Computed values

antipolar orthorhombic (Pbca) ZrO2 with S on 3.12% of the anion sites (relaxed lattice, Zr32O62S2 simulation cell) was studied in r2SCAN+rVV10, where its effective coordination number of Zr equals 6.7, its mean bond length around Zr equals 2.157 Å, its effective coordination number of O equals 3.4, its mean bond length around O equals 2.152 Å, its effective coordination number of S equals 3.7 and its mean bond length around S equals 2.513 Å.